Simulation summary

| Formula | Case | Method | Remark | Result |
|---|---|---|---|---|
| 4H-SiC | interstitial O complexed with interstitial H (O_i–H_i), 4H polytype, charge +1, Cs symmetry, local vibrational mode: the 2nd highest of 7, a bend or wag of H across its bond to C | RPBE at r²SCAN's lattice | - | harmonic wavenumber 1484 cm-1 |
| bare (0001) surface of β-Si3N4 | band of the N-C stretch of CH2 bonded to C and N (mixed with the N-C stretch of CH3 bonded to N; skeletal bend at Si bonded to four N; the highest in wavenumber of 3 such; one mode per cell) at the reacting site after the step Hf(NEtMe)4 → Hf(NEtMe)3* + NEtMe*, 1.5 nm² per periodic cell | r²SCAN+rVV10 | such values missed their lab check in r2SCAN+rVV10; the product may have lower forms | harmonic wavenumber 1193 cm-1; harmonic wavenumber with D in place of H 1181 cm-1 |
| Si(110) covered with hydrogen except at the reacting site | loss peak (mostly the symmetric Si-H stretch of SiH3 bonded to Si) in the infrared difference spectrum (after less before, reacting groups only, field normal to the surface, 20 cm-1 line width) of the step Si2H5* → SiH* + SiH4(g) (at two bonded surface atoms (Si-Si2H5 and Si-H)), 1.3 nm² per periodic cell | r²SCAN+rVV10 | the product may have lower forms | harmonic wavenumber 2210 cm-1 |
| dried amorphous SiO2, with strained, exposed Si and 1.4 free OH per nm² | loss peak (mostly the O-H stretch of OH bonded to Si) in the infrared difference spectrum (after less before, reacting groups only, field normal to the surface, 20 cm-1 line width) of the step O-H* + HfCl4 → O-HfCl3* + HCl, 1.5 nm² cell | r²SCAN+rVV10 | such values missed their lab check in r2SCAN+rVV10; one small patch, and a learned potential made the glass; the product may have lower forms | harmonic wavenumber 3845 cm-1 |
| pristine Ru(0001) slab | band of the Ru-N stretch of NH2 bonded to N and Ru (mixed with the skeletal bend at NH bonded to N and two Ru; one mode per cell) at the reacting site after the step N2H4 → NHNH2* + H* (N2H4 dissociates at a bond to H), 1.0 nm² per periodic cell | DFT (PBEsol) | such values missed their lab check in r2SCAN+rVV10; the product may have lower forms | harmonic wavenumber 426 cm-1 |
| ferroelectric orthorhombic HfO2 | Si substitutional on Hf complexed with a Si substitutional on Hf (Si_Hf–Si_Hf), charge 0, C1 symmetry, local vibrational mode: the 2nd highest of 2 found about its light atoms, mostly of atoms other than the defect's Si and Si | r2SCAN meta-GGA | its lab check passed, but had no case like this; less sure, as it changed much in a smaller cell; may lie within the host's longitudinal optical band | harmonic wavenumber 798 cm-1; harmonic wavenumber (³⁰Si in place of ²⁸Si at both of the defect's Si) 798 cm-1 |
| hydroxylated α-Al2O3(0001), with 15.3 bridging OH per nm² | band of the C-H stretch of CH bonded to two C and Hf (the lower in wavenumber of 2 such; one mode per cell) at the reacting site after the step O-H* + Hf(MeCp)2Me(OMe) → O-Hf(MeCp)2(OMe)* + CH4, 1.4 nm² cell | r²SCAN+rVV10 | such values missed their lab check in r2SCAN+rVV10; the product may have lower forms | harmonic wavenumber 3130 cm-1; anharmonic wavenumber (Morse estimate) 3004 cm-1; harmonic wavenumber with D in place of H 2304 cm-1 |
| hafnon (HfSiO4) | interstitial H complexed with a P substitutional on Si (H_i–P_Si), charge -2, C1 symmetry, local vibrational mode: the 2nd highest of 2, a bend or wag of H across its bonds to Si and Si | r2SCAN meta-GGA | the structure may be metastable in r2SCAN | harmonic wavenumber 1390 cm-1 |